Task: estimate the ωB97M-V/SMD//B3LYP-D4 result for the Si-Si bond of Si(OH)-Si at a corner of an H-terminated ten-atom silicon cluster (a (111) surface model), oxidized by the ClO⁻ anion in water (3 additional explicit water molecules, 1 M etchant, single-step oxidation) (remark: this method missed its lab check; only the oxidant's O transfer was searched, and its Cl transfer may be much faster).
Answer: gas-phase ΔEel part of the activation Gibbs energy at 25 °C -117.0 kJ mol⁻¹, implicit-solvent correction to the activation free energy at 25 °C 78.3 kJ mol⁻¹, zero-point component ΔE_ZPE of the Gibbs activation energy at 25 °C 12.2 kJ mol⁻¹, thermal enthalpy contribution to ΔG‡ at 25 °C -3.0 kJ mol⁻¹ and entropy correction (-TΔS) to the Gibbs activation energy at 25 °C 65.6 kJ mol⁻¹

Task: estimate the ωB97M-V/SMD//B3LYP-D4 result for Al–As bond cleavage in Al(OH)2(H2O)-AsH2 (a cluster model of AlAs) by H3PO4 in aqueous solution (3 additional explicit H₂O, etchant at 1 mol L⁻¹, path starting with binding of the new group at the metal center) (remark: this method missed its lab check; the metal has fewer neighbors than in many solids, so may react far more easily than its film; the metal may hold too few waters; ωB97M-V's barriers on metals are below measured ones).
Answer: gas-phase ΔEel part of the activation Gibbs energy at 25 °C 5.2 kJ mol⁻¹, implicit-solvent correction to the activation free energy at 25 °C 56.3 kJ mol⁻¹, zero-point component ΔE_ZPE of the Gibbs activation energy at 25 °C -11.2 kJ mol⁻¹, thermal enthalpy contribution to ΔG‡ at 25 °C -3.8 kJ mol⁻¹ and entropy correction (-TΔS) to the Gibbs activation energy at 25 °C 9.6 kJ mol⁻¹

Task: estimate the ωB97M-V/SMD//B3LYP-D4 result for aqueous-phase Si–H scission by NH2O⁻ in the Si(SiH3)(OH)2-H cluster model of Si (extra explicit waters: 3, etchant: 1 M, mechanism: associative) (remark: this method missed its lab check; a lower path may exist).
Answer: gas-phase ΔEel part of the activation Gibbs energy at 25 °C 65.0 kJ mol⁻¹, implicit-solvent correction to the activation free energy at 25 °C 5.6 kJ mol⁻¹, zero-point component ΔE_ZPE of the Gibbs activation energy at 25 °C -11.8 kJ mol⁻¹, thermal enthalpy contribution to ΔG‡ at 25 °C -3.8 kJ mol⁻¹ and entropy correction (-TΔS) to the Gibbs activation energy at 25 °C 10.3 kJ mol⁻¹

Task: estimate the ωB97M-V/SMD//B3LYP-D4 result for the aqueous cleavage of the Si-C bond of Si(OSiH3)2(OH)-CH3 (a cluster model of a low-k organosilicate) by H3PO4 (3 further explicit waters, etchant at 1 mol/L, direct path with no adduct) (remark: this method missed its lab check).
Answer: gas-phase ΔEel part of the activation Gibbs energy at 25 °C 40.0 kJ mol⁻¹, implicit-solvent correction to the activation free energy at 25 °C 76.6 kJ mol⁻¹, zero-point component ΔE_ZPE of the Gibbs activation energy at 25 °C 6.1 kJ mol⁻¹, thermal enthalpy contribution to ΔG‡ at 25 °C -6.7 kJ mol⁻¹ and entropy correction (-TΔS) to the Gibbs activation energy at 25 °C 73.9 kJ mol⁻¹

Q: What does ωB97M-V/SMD//B3LYP-D4 give for aqueous-phase silicon–nitrogen bond hydrolysis assisted by NH3 in silicon nitride modeled as the Si(NH2)(OH)2-N(SiH3)2 cluster (extra explicit waters: 3, etchant: 1 M, mechanism: associative) (remark: this method missed its lab check; ωB97M-V's Si-N barriers are far below those from measured etch rates)?
A: The gas-phase ΔEel part of the activation Gibbs energy at 25 °C is 6.7 kJ mol⁻¹, the implicit-solvent correction to the activation free energy at 25 °C is -17.8 kJ mol⁻¹, the zero-point component ΔE_ZPE of the Gibbs activation energy at 25 °C is 13.3 kJ mol⁻¹, the thermal enthalpy contribution to ΔG‡ at 25 °C is -8.8 kJ mol⁻¹ and the entropy correction (-TΔS) to the Gibbs activation energy at 25 °C is 74.5 kJ mol⁻¹.

Task: estimate the ωB97M-V/SMD//B3LYP-D4 result for the aqueous cleavage of the Al-N bond of Al(OH)2(H2O)-NH2 (a cluster model of AlN) by H3PO4 (3 further explicit waters, etchant at 1 mol/L, a path on which the metal first binds the new group) (remark: this method missed its lab check; the metal has fewer neighbors than in many solids, so may react far more easily than its film; the metal may hold too few waters; ωB97M-V's barriers on metals are below measured ones).
Answer: gas-phase ΔEel part of the activation Gibbs energy at 25 °C 41.9 kJ mol⁻¹, implicit-solvent correction to the activation free energy at 25 °C 21.7 kJ mol⁻¹, zero-point component ΔE_ZPE of the Gibbs activation energy at 25 °C -14.8 kJ mol⁻¹, thermal enthalpy contribution to ΔG‡ at 25 °C 1.8 kJ mol⁻¹ and entropy correction (-TΔS) to the Gibbs activation energy at 25 °C -7.2 kJ mol⁻¹

Q: What does ωB97M-V/SMD//B3LYP-D4 give for the wet-etch reaction in which aqueous F⁻ breaks the Si-Si bond of silicon modeled as a Si(OH)3-Si(SiH3)3 cluster (extra explicit waters: 3, etchant: 1 M, mechanism: associative) (remark: this method missed its lab check)?
A: The gas-phase ΔEel part of the activation Gibbs energy at 25 °C is -133.2 kJ mol⁻¹, the implicit-solvent correction to the activation free energy at 25 °C is 90.1 kJ mol⁻¹, the zero-point component ΔE_ZPE of the Gibbs activation energy at 25 °C is 18.9 kJ mol⁻¹, the thermal enthalpy contribution to ΔG‡ at 25 °C is -6.6 kJ mol⁻¹ and the entropy correction (-TΔS) to the Gibbs activation energy at 25 °C is 71.6 kJ mol⁻¹.

Q: What does ωB97M-V/SMD//B3LYP-D4 give for the OH⁻/N(CH3)4⁺-driven aqueous cleavage of the Si-N bond in the SiO_xN_y model cluster Si(OSiH3)(NH2)2-NHSiH3 (associative reaction path, 1 M etchant as a preformed complex, 3 added explicit waters) (remark: this method missed its lab check; probably overstates the barrier, as another protonated group would leave first; ωB97M-V's Si-N barriers are far below those from measured etch rates)?
A: The gas-phase ΔEel part of the activation Gibbs energy at 25 °C is 112.9 kJ mol⁻¹, the implicit-solvent correction to the activation free energy at 25 °C is -53.9 kJ mol⁻¹, the zero-point component ΔE_ZPE of the Gibbs activation energy at 25 °C is -4.7 kJ mol⁻¹, the thermal enthalpy contribution to ΔG‡ at 25 °C is -0.8 kJ mol⁻¹ and the entropy correction (-TΔS) to the Gibbs activation energy at 25 °C is 3.4 kJ mol⁻¹.

Task: estimate the ωB97M-V/SMD//B3LYP-D4 result for the aqueous cleavage of the Si-O bond of Si(OH)3-OGe(OH)3 (a cluster model of SiGe's oxide) by OH⁻ with N(CH3)4⁺ (3 further explicit waters, etchant at 1 mol/L, its parts already together, associative path) (remark: this method missed its lab check).
Answer: gas-phase ΔEel part of the activation Gibbs energy at 25 °C 41.5 kJ mol⁻¹, implicit-solvent correction to the activation free energy at 25 °C 9.9 kJ mol⁻¹, zero-point component ΔE_ZPE of the Gibbs activation energy at 25 °C -8.5 kJ mol⁻¹, thermal enthalpy contribution to ΔG‡ at 25 °C -0.7 kJ mol⁻¹ and entropy correction (-TΔS) to the Gibbs activation energy at 25 °C 1.7 kJ mol⁻¹

Q: What does ωB97M-V/SMD//B3LYP-D4 give for the aqueous oxidation of the Si-Ge bond of SiH(GeH3)2-GeH3 (a cluster model of SiGe) by H2O2 with HF (3 further explicit waters, etchant at 1 mol/L, its parts already together, multistep oxidation) (remark: this method missed its lab check; ωB97M-V's barriers for Ge and SiGe are far above those from measured etch rates)?
A: The gas-phase ΔEel part of the activation Gibbs energy at 25 °C is 93.7 kJ mol⁻¹, the implicit-solvent correction to the activation free energy at 25 °C is -5.8 kJ mol⁻¹, the zero-point component ΔE_ZPE of the Gibbs activation energy at 25 °C is -4.6 kJ mol⁻¹, the thermal enthalpy contribution to ΔG‡ at 25 °C is 0.1 kJ mol⁻¹ and the entropy correction (-TΔS) to the Gibbs activation energy at 25 °C is 54.9 kJ mol⁻¹.

Q: What does ωB97M-V/SMD//B3LYP-D4 give for the Si–Si bond-breaking reaction of NH4⁺/F⁻ with SiF3-SiH3, a cluster model for silicon, in water (associative reaction path, 1 M etchant as a preformed complex, 3 added explicit waters) (remark: this method missed its lab check)?
A: The gas-phase ΔEel part of the activation Gibbs energy at 25 °C is 158.6 kJ mol⁻¹, the implicit-solvent correction to the activation free energy at 25 °C is -80.2 kJ mol⁻¹, the zero-point component ΔE_ZPE of the Gibbs activation energy at 25 °C is -3.8 kJ mol⁻¹, the thermal enthalpy contribution to ΔG‡ at 25 °C is -4.8 kJ mol⁻¹ and the entropy correction (-TΔS) to the Gibbs activation energy at 25 °C is 12.0 kJ mol⁻¹.

Task: estimate the ωB97M-V/SMD//B3LYP-D4 result for the aqueous oxidation of the Si-Si bond of Si(OH)2-Si on an edge of a ten-atom cage cut from silicon and capped with H, as on a (100) face (a cluster model of silicon) by H2O2 with HCl (3 further explicit waters, etchant at 1 mol/L, its parts already together, multistep oxidation) (remark: this method missed its lab check).
Answer: gas-phase ΔEel part of the activation Gibbs energy at 25 °C 11.5 kJ mol⁻¹, implicit-solvent correction to the activation free energy at 25 °C 32.2 kJ mol⁻¹, zero-point component ΔE_ZPE of the Gibbs activation energy at 25 °C -3.0 kJ mol⁻¹, thermal enthalpy contribution to ΔG‡ at 25 °C -0.6 kJ mol⁻¹ and entropy correction (-TΔS) to the Gibbs activation energy at 25 °C 58.8 kJ mol⁻¹

Q: What does ωB97M-V/SMD//B3LYP-D4 give for the attack of aqueous F⁻, accompanied by NH4⁺, on SiGe (modeled by the SiH3-GeH3 cluster) with rupture of the Si–Ge bond (associative reaction path, 1 M etchant as a preformed complex, 3 added explicit waters) (remark: this method missed its lab check; ωB97M-V's barriers for Ge and SiGe are far above those from measured etch rates)?
A: The gas-phase ΔEel part of the activation Gibbs energy at 25 °C is 45.8 kJ mol⁻¹, the implicit-solvent correction to the activation free energy at 25 °C is -16.5 kJ mol⁻¹, the zero-point component ΔE_ZPE of the Gibbs activation energy at 25 °C is -2.8 kJ mol⁻¹, the thermal enthalpy contribution to ΔG‡ at 25 °C is 0.2 kJ mol⁻¹ and the entropy correction (-TΔS) to the Gibbs activation energy at 25 °C is 47.0 kJ mol⁻¹.

Task: estimate the ωB97M-V/SMD//B3LYP-D4 result for W–O bond cleavage in WO2(OH)-OWO2OH (a cluster model of WO3) by H3PO4 in aqueous solution (2 additional explicit H₂O, etchant at 1 mol L⁻¹, path starting with binding of the new group at the metal center) (remark: this method missed its lab check; the metal has fewer neighbors than in many solids, so may react far more easily than its film; the metal may hold too few waters; ωB97M-V's barriers on metals are below measured ones; forms with a further bridge, which can be much lower, were left out).
Answer: gas-phase ΔEel part of the activation Gibbs energy at 25 °C 42.0 kJ mol⁻¹, implicit-solvent correction to the activation free energy at 25 °C 0.2 kJ mol⁻¹, zero-point component ΔE_ZPE of the Gibbs activation energy at 25 °C -6.0 kJ mol⁻¹, thermal enthalpy contribution to ΔG‡ at 25 °C -2.5 kJ mol⁻¹ and entropy correction (-TΔS) to the Gibbs activation energy at 25 °C 2.8 kJ mol⁻¹

Q: What does ωB97M-V/SMD//B3LYP-D4 give for Si–C bond cleavage by aqueous OH⁻ in the low-k organosilicate cluster model Si(CH3)(OH)2-CH3 (extra explicit waters: 3, etchant: 1 M, mechanism: associative) (remark: this method missed its lab check; B3LYP-D4 and ωB97M-V disagree, so the saddle may be misplaced)?
A: The gas-phase ΔEel part of the activation Gibbs energy at 25 °C is 93.9 kJ mol⁻¹, the implicit-solvent correction to the activation free energy at 25 °C is 32.6 kJ mol⁻¹, the zero-point component ΔE_ZPE of the Gibbs activation energy at 25 °C is -0.8 kJ mol⁻¹, the thermal enthalpy contribution to ΔG‡ at 25 °C is -4.5 kJ mol⁻¹ and the entropy correction (-TΔS) to the Gibbs activation energy at 25 °C is 11.6 kJ mol⁻¹.

Q: What does ωB97M-V/SMD//B3LYP-D4 give for Ge(OH)3–SiH3 + H2O (aqueous Ge–Si cleavage assisted by H3PO4, SiGe cluster model) (3 extra explicit H2O, [etchant] = 1 M, direct route, no adduct) (remark: this method missed its lab check; ωB97M-V's barriers for Ge and SiGe are far above those from measured etch rates)?
A: The gas-phase ΔEel part of the activation Gibbs energy at 25 °C is 84.0 kJ mol⁻¹, the implicit-solvent correction to the activation free energy at 25 °C is 46.2 kJ mol⁻¹, the zero-point component ΔE_ZPE of the Gibbs activation energy at 25 °C is -1.3 kJ mol⁻¹, the thermal enthalpy contribution to ΔG‡ at 25 °C is -1.0 kJ mol⁻¹ and the entropy correction (-TΔS) to the Gibbs activation energy at 25 °C is 54.2 kJ mol⁻¹.